First-principles data

Si₂S₃ [No. 148] by rev-vdW-DF2 -> ΔEf -0.34 eV atom⁻¹
Sr2P2O7 [C2/m], (110) surface, 11.4 Å film by HSE12s -> E_vac − E_VBM 6.84 eV
zinc-blende CdS [F-43m], Pt substituting for Cd, 1 in 16 by SCAN -> net magnetic moment of the simulation cell (spin only) 2 Bohr magnetons, largest local magnetic moment (spin contribution) 0.968 Bohr magnetons
LaFeSn₃ [No. 107], (100) facet, 9.3 Å film by DFT (PBEsol) -> calculated bandgap energy 0.00 eV
SrCu₂SiS₄ [No. 121], (100) facet, 12.3 Å film by HSE06 hybrid DFT -> CBM depth below vacuum 2.99 eV
Sr₄Cu₂Al₃ [No. 12] by r2SCAN meta-GGA -> D(E) averaged from about 0.2 eV below to about 0.2 eV above EF 0.620 states/eV per atom, isotropic shear modulus μ (Hill approximation) 17.51 GPa, Young's modulus (Voigt–Reuss–Hill average) 44.05 GPa, isotropic Poisson ratio (VRH) 0.258, longitudinal wave velocity of the polycrystalline aggregate 3.841 km s⁻¹, transverse elastic wave velocity in the polycrystal 2.194 km s⁻¹
TaW2Mo [P4/mmm], Nb substituting for Ta, 1 in 8 by HSE06 hybrid DFT -> D(E) averaged from about 0.4 eV below to about 0.4 eV above EF 0.347 states/eV per atom
Ti₂NbSn [No. 63], (001) facet, 7.1 Å film by MS-B86bl -> vacuum work function 4.16 eV
RhAuCuZn [No. 216], (110) facet, 4.3 Å film by PET-OMAD-S (machine-learned potential) -> surface energy γ 1.45 J/m^2
KTl₄Br₅ [No. 71], Cl_{Br} defect (site 1 of 3), 1 in 15 by DFT-LDA -> substitution energy E_sub -0.17 eV
Mg2Pt9Sn [P4/mmm], neutral Pt vacancy (site 3 of 4), 24-atom cell by HSE06 hybrid DFT -> D(E) averaged from about 0.4 eV below to about 0.4 eV above EF 0.542 states/eV per atom
Ta2NbW5 [P2/m], Hf substituting for Ta (next to 2 Nb, 2 Ta and 4 W), 25% Hf by HSE06 hybrid DFT -> D(E) averaged from about 0.4 eV below to about 0.4 eV above EF 0.553 states/eV per atom